compound; symmetry; system; theory; remark; result
rhombohedral LN; R3c, #161; LiNbO₃ prototype, fully relaxed shear in the (011̄2)[01̄11] slip system; r2SCAN; -; "ε_⊥ (normal to the slip plane) at shear strain γ = 1.4% 0.0 %; ε_⊥ (normal to the slip plane) at shear strain γ = 3.5% 0.2 %; ε_⊥ (normal to the slip plane) at shear strain γ = 7% 0.6 %; ε_⊥ (normal to the slip plane) at shear strain γ = 10.5% 1.4 %; ε_⊥ (normal to the slip plane) at shear strain γ = 14% 2.9 %; ε_⊥ (normal to the slip plane) at shear strain γ = 15.8% 4.2 %"
SiO2; P3121; α-quartz structure, in biaxial tension in (0001), equal strains in the plane, free along its normal; r2SCAN; -; "out-of-plane strain at 14% biaxial strain -12.3 %; out-of-plane strain at 16% biaxial strain -15.3 %; out-of-plane strain at 18% biaxial strain -18.5 %; out-of-plane strain at 20% biaxial strain -21.9 %; out-of-plane strain at 22% biaxial strain -25.2 %; out-of-plane strain at 24% biaxial strain -28.6 %"
hexagonal zinc(II) oxide; P6₃mc, #186; hexagonal wurtzite, shear plane (101̄0), shear direction [1̄21̄0], cell otherwise free to deform; r2SCAN; -; "ε_⊥ (normal to the slip plane) at shear strain γ = 21% 2.0 %; ε_⊥ (normal to the slip plane) at shear strain γ = 24.5% 2.5 %; ε_⊥ (normal to the slip plane) at shear strain γ = 26.2% 2.7 %; ε_⊥ (normal to the slip plane) at shear strain γ = 28% 2.9 %"
aluminum nitride; P6₃mc, #186; ordered alloy with Si substituting for 1 of 8 Al atoms, wurtzite, charge-neutral Al₇SiN₈ supercell, space group P3m1, (101̄0)[1̄21̄0] shear, other stress components relaxed; r2SCAN; -; "ε_⊥ (normal to the slip plane) at shear strain γ = 1.4% 0.0 %; ε_⊥ (normal to the slip plane) at shear strain γ = 3.5% 0.1 %; ε_⊥ (normal to the slip plane) at shear strain γ = 7% 0.5 %; ε_⊥ (normal to the slip plane) at shear strain γ = 10.5% 1.1 %; ε_⊥ (normal to the slip plane) at shear strain γ = 14% 1.8 %; ε_⊥ (normal to the slip plane) at shear strain γ = 17.5% 2.6 %"
silicon; Fd3̄m, #227; ordered alloy with B substituting for 1 of 16 Si atoms, charge-neutral Si₁₅B cell with F4̄3m symmetry, sheared on the (111) plane in the [112̄] direction, remaining stresses relaxed to zero; r2SCAN; -; "ε_⊥ (normal to the slip plane) at shear strain γ = 1.4% 0.0 %; ε_⊥ (normal to the slip plane) at shear strain γ = 3.5% -0.1 %; ε_⊥ (normal to the slip plane) at shear strain γ = 7% -0.1 %; ε_⊥ (normal to the slip plane) at shear strain γ = 10.5% -0.2 %; ε_⊥ (normal to the slip plane) at shear strain γ = 14% -0.3 %; ε_⊥ (normal to the slip plane) at shear strain γ = 17.5% -0.2 %"
indium(III) phosphide; F4̄3m, #216; ordered alloy with S substituting for 1 of 8 P atoms, charge-neutral In₈P₇S cell with F4̄3m symmetry, sheared on the (111) plane in the [112̄] direction, remaining stresses relaxed to zero; r2SCAN; -; "ε_⊥ (normal to the slip plane) at shear strain γ = 21% 0.4 %; ε_⊥ (normal to the slip plane) at shear strain γ = 24.5% 0.1 %; ε_⊥ (normal to the slip plane) at shear strain γ = 28% -0.3 %; ε_⊥ (normal to the slip plane) at shear strain γ = 31.5% -0.7 %; ε_⊥ (normal to the slip plane) at shear strain γ = 35% -1.2 %; ε_⊥ (normal to the slip plane) at shear strain γ = 38.5% -1.8 %"
cubic cobalt disilicide; Fm3̄m, #225; fluorite-type structure, under a constant hydrostatic pressure of 4 GPa, in shear on (001) along [110], other stresses relaxed, stress and strain counted from the hydrostatic state; r2SCAN; "the structure may change to another form before the highest stress; past the first instability in r2SCAN"; "ε_⊥ (normal to the slip plane) at shear strain γ = 14.9% -1.7 %; ε_⊥ (normal to the slip plane) at shear strain γ = 15.8% -1.8 %; ε_⊥ (normal to the slip plane) at shear strain γ = 16.6% -1.9 %; ε_⊥ (normal to the slip plane) at shear strain γ = 17.5% -1.9 %; ε_⊥ (normal to the slip plane) at shear strain γ = 21% -2.0 %; ε_⊥ (normal to the slip plane) at shear strain γ = 24.5% -1.8 %"
cubic molybdenum; Im3̄m, #229; (112)[1̄1̄1] shear with a fixed superimposed hydrostatic pressure of 4 GPa, other stresses relaxed to their hydrostatic values, stress and strain in excess of the hydrostatic preload; r2SCAN; -; "ε_⊥ (normal to the slip plane) at shear strain γ = 1.4% -0.1 %; ε_⊥ (normal to the slip plane) at shear strain γ = 3.5% -0.3 %; ε_⊥ (normal to the slip plane) at shear strain γ = 7% -0.3 %; ε_⊥ (normal to the slip plane) at shear strain γ = 10.5% -0.2 %; ε_⊥ (normal to the slip plane) at shear strain γ = 14% 0.1 %; ε_⊥ (normal to the slip plane) at shear strain γ = 17.5% 0.4 %"